At the rev-vdW-DF2 level, trimethyl(pyrrolidino)silane adsorbed on bare θ-TaN(0001), ending in Ta (coverage 1.12 per nm², reacted: split into SiC6H14N (on Ta), CH2 (on Ta) and H (on Ta), 1 Si-C and 1 C-H bonds opened) (remark: the same calculation in r2SCAN+rVV10 missed its lab check; the surface is metastable, as it has a lower form; other products may be lower) shows a reactive adsorption energy relative to the gas-phase molecule (negative = exothermic) of -3.74 eV.
At the HSE06 on r²SCAN+rVV10 geometries level, HfO2 (polar orthorhombic, No. 29) doped with Ta on 6.25% of cation sites and N on 3.12% of anion sites (stress-free, one quasi-random Hf30Ta2O62N2 cell, uniform polarization reversal with the polar and spacer layers swapping roles) shows a theoretical VBM–CBM gap (at the transition state) of 5.4 eV.
According to ωB97X-D3(BJ), the transition state of the gas-phase ligand exchange TiI4 + BCl3 → TiClI3 + BCl2I (singlet path, step 1 of 2) has a scissile Ti–I bond distance of 2.61 Å, a Ti-I Mayer bond order (bond broken by the reaction) of 1.00, a scissile B–Cl bond distance of 1.83 Å, a B-Cl Mayer bond order (bond broken by the reaction) of 1.02, a separation of the titanium and chlorine atoms between which the reaction forms a bond of 2.70 Å and a Mayer bond order of the Ti–Cl bond formed in the reaction of 0.37.
According to B2GP-PLYP-D3(BJ)//ωB97X-D3(BJ), the gas-phase ion-pair formation e⁻ + Si(SH)4 → Si(SH)3⁺ + SH⁻ + e⁻ (remark: not checked against measurements) has a reaction threshold energy from thermochemistry at 0 K of 8.10 eV.